Hf5Zn3 [#193]; r2SCAN; density ρ: 11.68 g cm⁻³; E_compound − E_competing phases: 106 meV atom⁻¹; cohesive energy: 4.64 eV atom⁻¹; density of states at the Fermi energy: 1.06 per eV per atom
KLuCl4 [#13]; PBE; density ρ: 3.01 g cm⁻³; E_compound − E_competing phases: 16 meV atom⁻¹; cohesive energy: 4.00 eV atom⁻¹
LaSI [Pnma]; PBE; density ρ: 5.60 g cm⁻³; E_compound − E_competing phases: 91 meV atom⁻¹; cohesive energy: 4.74 eV atom⁻¹ [expt.: LaSI (orthorhombic, Pbca): density = 5.18 g/cm³ (X-ray density)]
Cu5Ti2I13 [#1]; r2SCAN; density ρ: 5.36 g cm⁻³; E_compound − E_competing phases: 48 meV atom⁻¹; cohesive energy: 2.76 eV atom⁻¹
Li3Si [#194]; PBE; density ρ: 1.22 g cm⁻³; E_compound − E_competing phases: 114 meV atom⁻¹; cohesive energy: 2.49 eV atom⁻¹; density of states at the Fermi energy: 0.51 per eV per atom
Na4MgSi2Se6 [C2]; r2SCAN; density ρ: 3.50 g cm⁻³; E_compound − E_competing phases: -15 meV atom⁻¹; cohesive energy: 3.48 eV atom⁻¹ [expt.: density = 3.506 g/cm³ (monoclinic, from X-ray cell)]
Ta4Pt5Si4 [#87]; PBE; density ρ: 14.94 g cm⁻³; E_compound − E_competing phases: 88 meV atom⁻¹; cohesive energy: 6.66 eV atom⁻¹; density of states at the Fermi energy: 0.58 per eV per atom
MgAl2S4 [Imma]; r2SCAN; density ρ: 2.63 g cm⁻³; E_compound − E_competing phases: 45 meV atom⁻¹; cohesive energy: 4.31 eV atom⁻¹
Ra2BaPoO6 [Fm-3m]; r2SCAN; density ρ: 7.92 g cm⁻³; E_compound − E_competing phases: 4 meV atom⁻¹; cohesive energy: 4.61 eV atom⁻¹
berlinite (aluminum phosphate); r2SCAN; density ρ: 2.62 g cm⁻³; E_compound − E_competing phases: -81 meV atom⁻¹; cohesive energy: 5.90 eV atom⁻¹ [expt.: density = 2.56 g/cm³ (trigonal, single crystal, 298 K)]
CaZn [#63]; r2SCAN; density ρ: 3.35 g cm⁻³; E_compound − E_competing phases: -4 meV atom⁻¹; cohesive energy: 2.03 eV atom⁻¹; density of states at the Fermi energy: 0.75 per eV per atom [expt.: density = 3.23 g/cm³ (CrB type, X-ray density, X-ray diffraction)]
Cs3AuPbGe3 [#11]; r2SCAN+rVV10; density ρ: 5.70 g cm⁻³; cohesive energy: 3.01 eV atom⁻¹
Ba4Cu2S3 [P-3m1]; r2SCAN; density ρ: 4.69 g cm⁻³; E_compound − E_competing phases: 51 meV atom⁻¹; cohesive energy: 4.33 eV atom⁻¹; density of states at the Fermi energy: 0.19 per eV per atom
hexagonal CsNiF3 [P63/mmc]; r2SCAN+U; density ρ: 4.69 g cm⁻³
La4Sc3O10 [#139]; PBE; density ρ: 5.85 g cm⁻³; E_compound − E_competing phases: 151 meV atom⁻¹; cohesive energy: 6.84 eV atom⁻¹; density of states at the Fermi energy: 0.30 per eV per atom
NaBeWN3 [Cmcm]; PBE; density ρ: 6.36 g cm⁻³; E_compound − E_competing phases: 177 meV atom⁻¹; cohesive energy: 5.27 eV atom⁻¹; density of states at the Fermi energy: 0.12 per eV per atom